Computed values

formula, space group, case, method, remark, heat of formation [eV/atom], expt.
L10 VRh, -, -, optB88-vdW, doubtful: it includes the strain energy of another functional's geometry, -0.37, -
Na2LaScTe4, P2/m, -, WC, doubtful: it includes the strain energy of another functional's geometry, -1.27, -
SrMoO4, "I41/amd, #141", -, hybrid DFT (HSE06), -, -2.60, SrMoO4 (I41/a): formation enthalpy = -369.8 kcal/mol (298 K)
Ba7Sb3N2, "I4/mmm, #139", -, DFT (r2SCAN), -, -1.08, -
Ba4Ir4Ga2SiGe, I4mm, -, hybrid DFT (HSE06), -, -0.66, -
VAu5As, P4/mmm, -, hybrid DFT (HSE06), not the ground state, 0.02, -
Ga3BN2P2, "P3m1, #156", -, PBEsol+D3(BJ), doubtful: it includes the strain energy of another functional's geometry, -0.28, -
Sc2MoO6, "I-42m, #121", -, WC, -, -3.03, -
HfAlS2, "R-3m, #166", -, WC, doubtful: it includes the strain energy of another functional's geometry, -1.03, -
BaZn2As2, "P-3m1, #164", -, PET-OMAD-S (machine-learned potential), -, -0.63, -
Ti2Ru, "P-3m1, #164", -, DFT-PBEsol, -, -0.47, -
HfPtCuIn, "P4222, #93", -, mBEEF, doubtful: it includes the strain energy of another functional's geometry, -0.52, -
W4CoAl3, "Cm, #8", -, hybrid DFT (HSE06), -, -0.01, -
HfAuCu4, "F-43m, #216", -, PET-MAD-S 1.6 (machine-learned potential), -, -0.30, -
RbTlAg2Te2, "P-3m1, #164", "P-3m1 ordering, 62% unlike pairs", hybrid DFT (HSE06), -, -0.53, -
Sn2Zn2SeTe3, "P3m1, #156", -, rev-vdW-DF2, -, -0.20, -
Ti3NbMn4, "Pmmm, #47", -, DFT (r2SCAN), doubtful: it includes the strain energy of another functional's geometry, -0.04, -
TiPtTe4, "P-3m1, #164", -, optB88-vdW, doubtful: it includes the strain energy of another functional's geometry, -0.48, -
Na2CoS2, Ibam, -, DFT (LDA), doubtful: it includes the strain energy of another functional's geometry, -0.82, -
SrNi2Ga2, "I4/mmm, #139", -, hybrid DFT (HSE06), doubtful: it relaxed to a cell whose proportions differ from the given one's by over 8%, -0.38, -
SiTe2, "Pa-3, #205", -, LDA+SOC, -, 0.14, -
W4IrPt3, "Fmm2, #42", -, SCAN, doubtful: it includes the strain energy of another functional's geometry, -0.37, -
PdAuAg2Sn6, "P2, #3", -, DFT (LDA), doubtful: it includes the strain energy of another functional's geometry, -0.04, -
Zr2SiGe3, "C2, #5", -, DFT-PBEsol, -, -0.65, -